{"compound": "LaAg2SnSe4", "space_group": "P2/m, no. 10", "method": "r2SCAN+rVV10", "DOS at the Fermi level [per eV per atom]": 0.18}
{"compound": "Tl2MnBr3Cl", "space_group": "Immm, no. 71", "method": "r2SCAN+U+rVV10", "per-atom electron population of the occupied Tl(6s) states": 2.0, "Tl 6s-band center vs. VBM (occupied states) [eV]": -3.46, "per-atom electron population of the occupied Tl(6p) states": 0.8, "per-atom electron population of the occupied Mn(3d) states": 5.2, "Mn 3d-band center vs. VBM (occupied states) [eV]": -2.97, "per-atom electron population of the occupied Br(4p) states": 5.5}
{"compound": "RaMnO3", "space_group": "P63/mmc, no. 194", "method": "r2SCAN with spin–orbit coupling", "magneto-crystalline anisotropy energy density K_MCA [MJ/m³]": -0.26, "magnetic anisotropy energy (MAE) [meV per magnetic atom]": -0.12}
{"compound": "SnSO4", "space_group": "Pnma", "method": "r2SCAN+rVV10", "C11 [GPa]": 48.7, "C12 [GPa]": 37.5, "C13 [GPa]": 3.1, "C22 [GPa]": 78.0, "C23 [GPa]": 17.5, "C33 [GPa]": 51.0}